According to r2SCAN+rVV10, AgCuHgGeSe4 (I-4) has a volume per atom of 24.4 Å³/atom.
According to r2SCAN, neodymium iridium oxide (Nd5Ir2O12) (C2/m) has a volume per atom of 14.7 Å³/atom.
At the HSE06+D3 level, lead bismuth selenide (Pb2Bi2Se5) (P-3m1) shows a volume per atom of 27.5 Å³/atom.
At the r2SCAN level, the Hf-Zr-Pt compound HfZrPt6 (P63/mmc) shows a volume per atom of 16.2 Å³/atom.
According to r2SCAN, the Mn-Co-Al compound MnCo5Al4 (P4/mmm) has a volume per atom of 11.4 Å³/atom.
At the r2SCAN+U level, lithium manganese titanium oxide (Li4Mn3Ti2O10) (P-1) shows a volume per atom of 10.1 Å³/atom.
At the r2SCAN+rVV10 level, AgZn2AlS4 (I-42m) shows a volume per atom of 20.1 Å³/atom.
According to r2SCAN, titanium tantalum carbide (Ti3Ta2C4) (C2/m) has a volume per atom of 11.6 Å³/atom.